Computed values

K2Sn2AsSb [P3m1], uniaxially strained by -1% along [1-100] / HSE (remark: doubtful: the step to a band edge, which was taken from another method's bands, may not hold here) / calculated VBM–CBM gap: 0.46 eV
Ni4GeSi3 [Pm], +3% biaxial strain in (001), no Poisson relaxation / GGA-PBE / mean density of states in a window of roughly ±0.2 eV centred on EF: 0.287 states/eV per atom / E_strain: 24.61 meV/atom / average of the two in-plane principal stresses (tension taken as positive): 9.661 GPa
Ga4Te2SeS [P3m1], (0001) in-plane biaxial strain of +2.4% / PBE+D3(BJ) / E_strain: 8.166 meV/atom / average of the two in-plane principal stresses (tension taken as positive): 2.005 GPa
C2GeSi [C2/m] / r²SCAN / mean density of states in a window of roughly ±0.2 eV centred on EF: 0.225 states/eV per atom
NbW3S8, sheet, +1.2% uniaxial strain along a shortest lattice vector / r²SCAN / mean density of states in a window of roughly ±0.2 eV centred on EF: 0.269 states/eV per atom
CuAl3 [C2/m], +1.2% uniaxial strain along [100] / EAM (force field) / lowest zone-center optical phonon frequency (negative if imaginary): 148.2 cm⁻¹
Ta3S2 [Aem2], +3% biaxial strain in (100), no Poisson relaxation / CHGNet 0.3.0 (machine-learned potential) / E_strain: 15.03 meV/atom / average of the two in-plane principal stresses (tension taken as positive): 4.363 GPa
KPd2O3 [R-3m], (0001) in-plane biaxial strain of +0.5% / GGA-PBE / E_strain: 0.376 meV/atom / average of the two in-plane principal stresses (tension taken as positive): 0.782 GPa
SbAlPAs [Pmm2] / r²SCAN / calculated VBM–CBM gap: 0.00 eV
Bi5SbSeTe8, sheet, +1.5% uniaxial strain along a shortest lattice vector / GGA-PBEsol / unit-cell edge length a: 4.362 Å / unit-cell edge length b: 22.30 Å / average nearest-neighbor distance: 3.041 Å / distance between the outermost atomic planes: 7.434 Å / shortest Sb–neighbor distance in the first coordination shell: 2.948 Å / distance from antimony to the furthest atom in its first coordination sphere: 3.153 Å
ThCu2Sn2 [P4/nmm], (001) in-plane biaxial strain of +2% / PET-OMat-S (machine-learned potential) / volume: 21.3 Å^3/atom
WMoSe2Te2 [P-6m2] / rVV10 / unit-cell edge length a: 3.468 Å / lattice parameter c: 13.74 Å / theoretical density: 8.040 g/cc / average nearest-neighbor distance: 2.671 Å / shortest W–neighbor distance in the first coordination shell: 2.599 Å / distance from tungsten to the furthest atom in its first coordination sphere: 2.599 Å